Calculated properties

a parallel bilayer of boron phosphide in Ab Bc stacking (sites lettered from the bottom, anions in capitals) was studied in optB86b-vdW (remark: not checked against measurements), where its calculated band gap equals 0.8 eV.
HfO2 (polar orthorhombic, No. 29) doped with Ba and Nb on 6.25% and 12.5% of the cation sites respectively (stress-free, one quasi-random Hf26Nb4Ba2O64 cell, lowest unconstrained path found for polarization reversal in 32 formula units) was studied in HSE06 on r²SCAN+rVV10 geometries (remark: the saddle is unconfirmed), where its calculated band gap (at the transition state) equals 4.4 eV.
antipolar orthorhombic (Pbca) Hf0.5Zr0.5O2 with La on 12.5% of the cation sites and Mo on 6.25% of the cation sites (stress-free, one quasi-random Hf13Zr13La4Mo2O64 cell) was studied in DFT-PBEsol (remark: not checked against measurements), where its calculated band gap (counting any defect levels) equals 1.8 eV.
Within DFT-r2SCAN, tetragonal P42/nmc HfO2 with Sc and W substituting 12.5% and 6.25% of the cations, respectively (stress-free, one quasi-random Hf26Sc4W2O64 cell) (remark: not checked against measurements; the tetragonal cell is distorted, and is tetragonal only on average) is found to have a calculated band gap (counting any defect levels) of 3.4 eV.
Within DFT-HSE06, monoclinic (P21/c) ZrO2 with Sc on 6.25% of the cation sites and Cl on 3.12% of the anion sites (stress-free, one quasi-random Zr30Sc2O62Cl2 cell) (remark: not checked against measurements) is found to have a calculated band gap (counting any defect levels) of 5.2 eV.
Within DFT-r2SCAN, Ce-doped Pbcn HfO2 (12.5 cat.% Ce) (clamped to the polar phase's (111) plane at +2% biaxial strain, in its own lowest orientation, one quasi-random Hf28Ce4O64 cell) (remark: not checked against measurements) is found to have a calculated band gap (counting any defect levels) of 2.3 eV.
Within HSE06 on r²SCAN+rVV10 geometries, Ti-doped monoclinic ZrO2 (P21/c) with 12.5% of cation sites substituted (clamped to the polar phase's (111) plane at 0% biaxial strain, in its own lowest orientation, one quasi-random Zr28Ti4O64 cell) (remark: not checked against measurements; the monoclinic phase is strongly distorted) is found to have a calculated band gap (counting any defect levels) of 4.9 eV.
rock salt AlN with Sr on 4.17% of the cation sites and Si on 4.17% of the cation sites (stress-free, one quasi-random Al44Sr2Si2N48 cell) was studied in r²SCAN+rVV10 (remark: the same calculation in HSE06 missed its lab check), where its calculated band gap (counting any defect levels) equals 4.1 eV.
HfO2:(Al,H) in the polar Pca2₁ phase, 6.25% cation-site Al and 3.12% anion-site H (stress-free, one quasi-random Hf30Al2O62H2 cell, lowest unconstrained path found for polarization reversal in 32 formula units) was studied in HSE06 on r²SCAN+rVV10 geometries, where its calculated band gap (at the transition state) equals 6.1 eV.
Within HSE06 on r²SCAN+rVV10 geometries, Pca21 ZrO2 with N replacing 1.56% of the anions and Cl replacing 1.56% of the anions (stress-free, Zr32O62NCl cell, uniform polarization reversal through the tetragonal structure) is found to have a calculated band gap (at the transition state) of 5.2 eV.
Within r²SCAN+rVV10, HfSSe/SnS2 heterobilayer (top/bottom) in AbC/AcB stacking, upper layer S-Hf-Se bottom to top (sites lettered from the bottom, anions in capitals, strained to a common lattice) (remark: not checked against measurements) is found to have a calculated band gap of 0.8 eV.
Within HSE06 on r²SCAN+rVV10 geometries, polar orthorhombic (Pca21) Hf0.5Zr0.5O2 with uncompensated vacancies on 1.56% of the O sites (clamped to the polar phase's (001) plane at +2% biaxial strain, in its own lowest orientation, one quasi-random Hf16Zr16O63 cell) (remark: not checked against measurements) is found to have a calculated band gap (counting any defect levels) of 2.3 eV.